Computed values

With DD-PBE0 on HSE06 geometries, we obtain for the complex formed by a substitutional Ge atom and a H interstitial in diamond cubic Si in Fd-3m (charge 0, spin 1/2, about C3v symmetry, nucleus: Si with 4 Si at 2.33 to 2.36 Å, 3.52 Å from the atom with the most spin, mean of 3 alike) (remark: this charge is never the stable one; probably depends on the cell's size; rough, as it's sensitive to the k-mesh; the isotropic part lacks core polarization) an isotropic ²⁹Si hyperfine coupling a of -8.28 MHz and an axial ²⁹Si hyperfine coupling b (A∥ = a + 2b) of 0.44 MHz.
With r2SCAN on HSE06 geometries, we obtain for the complex formed by Zr at the Si position and a Si vacancy defect in alpha-quartz O2Si in P3221 (charge -1, spin 1/2, about C1 symmetry, nucleus: Si with 4 O at 1.61 to 1.62 Å, 4.15 Å from the atom with the most spin) (remark: the isotropic part lacks core polarization) an isotropic ²⁹Si hyperfine coupling a of -0.85 MHz and an axial ²⁹Si hyperfine coupling b (A∥ = a + 2b) of -0.27 MHz.
Calculations on Cr at the Si position in 4H-CSi in P63mc (4H polytype, charge -1, spin 3/2, on the quasi-cubic site of Si, about Cs symmetry, nucleus: Si with 4 C at 1.86 to 1.90 Å, 3.05 Å from the atom with the most spin, mean of 2 alike) with DD-PBE0 on HSE06 geometries (remark: the isotropic part lacks core polarization) yield an isotropic ²⁹Si hyperfine coupling a of -9.76 MHz and an axial ²⁹Si hyperfine coupling b (A∥ = a + 2b) of -0.84 MHz.